Calculated properties

crystal & system & theory & remark & common logarithm of the net per-site reaction rate in s⁻¹ at 150 °C, competition from other reactions ignored & common logarithm of the net per-site reaction rate in s⁻¹ at 250 °C, competition from other reactions ignored & common logarithm of the net per-site reaction rate in s⁻¹ at 350 °C, competition from other reactions ignored \\
\hline
OH-terminated amorphous SiO₂ (4.1 OH nm⁻²) & reaction O-H* + Zr(NMe2)4 → O-Zr(NMe2)3* + HNMe2 (Zr(NMe2)4 = tetrakis(dimethylamido)zirconium) at a full inhibitor layer of acetic acid (bound by AcOH + OH* → C2H3O2* + H2O; 3.4 per nm²), less one molecule per cell,, 1.45 nm² cell, gas at 10 Pa & transition-state theory on rev-vdW-DF2//r2SCAN+rVV10 & not checked against measurements; from a constrained structure, not a true saddle; one patch of a glass that a learned potential made; the slab has a lower form; with estimated vibrations & 3.2 & 1.6 & 0.5 \\